{"formula": "Ag3Sb", "sg": "Pmmn", "xc": "MACE-MPA-0 (machine-learned potential)", "remark": "without LO-TO splitting", "ω_max(Γ) [cm⁻¹]": 122}
{"formula": "MoPt2-type Pt2V", "sg": "Immm", "case": "+1% (001) biaxial strain", "xc": "MEAM (force field)", "remark": "without LO-TO splitting", "ω_max(Γ) [cm⁻¹]": 306}
{"formula": "In2LiSbTe2", "sg": "I-4m2", "case": "(110)-plane biaxial strain: +1.5%, cell clamped out of plane", "xc": "r²SCAN", "remark": "without LO-TO splitting", "ω_max(Γ) [cm⁻¹]": 289}
{"formula": "GaBAs2", "sg": "P3m1", "case": "+2.4% (0001) biaxial strain", "xc": "r²SCAN", "remark": "without LO-TO splitting", "ω_max(Γ) [cm⁻¹]": 630}
{"formula": "Ga4C3", "sg": "R-3m", "case": "-0.8% (0001) biaxial strain", "xc": "r²SCAN", "remark": "without LO-TO splitting", "ω_max(Γ) [cm⁻¹]": 682}
{"formula": "Mg2NBr", "sg": "R3m", "xc": "GGA-PBEsol", "remark": "without LO-TO splitting", "ω_max(Γ) [cm⁻¹]": 437}
{"formula": "CoPdNi4", "sg": "Cmmm", "xc": "PET-OMat-S (machine-learned potential)", "remark": "without LO-TO splitting", "ω_max(Γ) [cm⁻¹]": 261}
{"formula": "Zr3N4", "sg": "R-3m", "case": "+0.8% (0001) biaxial strain", "xc": "GGA-PBEsol", "remark": "without LO-TO splitting", "ω_max(Γ) [cm⁻¹]": 672}
{"formula": "RhAgZnH6", "sg": "F-43m", "xc": "r²SCAN", "remark": "without LO-TO splitting", "ω_max(Γ) [cm⁻¹]": 2028}
{"formula": "Ca2O2Cl3", "sg": "C2/m", "case": "-3% axial strain in the [100] direction", "xc": "MACE-MPA-0 (machine-learned potential)", "remark": "doubtful: it relaxed to a cell whose proportions differ from the given one's by over 8%; without LO-TO splitting", "ω_max(Γ) [cm⁻¹]": 1084}
{"formula": "Al2Ru3W", "sg": "P4/mmm", "case": "-1% (100) biaxial strain", "xc": "r²SCAN", "remark": "without LO-TO splitting", "ω_max(Γ) [cm⁻¹]": 379}
{"formula": "Rh2O3(II)-type Ga2O3", "case": "-0.5% (010) biaxial strain", "xc": "HSE", "remark": "without LO-TO splitting", "ω_max(Γ) [cm⁻¹]": 750, "measured": "unstrained Ga2O3 (β, C2/m): highest zone-centre phonon = 766.7 cm⁻¹ (298 K, Ag(10), highest Raman-active mode)"}